{"compound": "SiGe (F-43m) with P replacing 3.7% of the Si atoms (8.7×10²⁰ cm⁻³)", "system": "ordered alloy phase, periodic dopants in the neutral charge state, undoped r2SCAN lattice vectors, spin-orbit effects omitted", "method": "LAK on r2SCAN geometries", "remark": "not checked against measurements", "EF − EC (undoped host with the same number of electrons in jellium) [eV]": 0.252}
{"compound": "Zn-site-doped ZnO (P63mc, [Sc]/([Sc]+[Zn]) = 6.25%, N_Sc = 2.6×10²¹ cm⁻³)", "system": "periodically repeated neutral dopants, lattice constants fixed at the undoped r2SCAN values, no SOC", "method": "DFT (r2SCAN)", "remark": "not checked against measurements", "EF − EC (undoped host with the same number of electrons in jellium) [eV]": 1.785}
{"compound": "ZnO in the P63mc structure containing 5.9×10²⁰ zirconium impurities per cubic centimeter on 1.39% of the zinc lattice positions", "system": "periodically repeated neutral dopants, lattice constants fixed at the undoped r2SCAN values, no SOC", "method": "LAK on r2SCAN geometries", "remark": "not checked against measurements", "EF − EC (undoped host with the same number of electrons in jellium) [eV]": 1.185}
{"compound": "In2O3 (Ia-3) with Ta on 3.12% of the In sites (9.5×10²⁰ cm⁻³)", "system": "periodic array of neutral dopants, site beside 6 O, at the undoped r2SCAN lattice, site symmetry 2, no spin-orbit coupling", "method": "LAK on r2SCAN geometries", "remark": "not checked against measurements; another form is close in energy, and other methods may prefer it", "Fermi energy measured from the bottom of the conduction band [eV]": 1.570}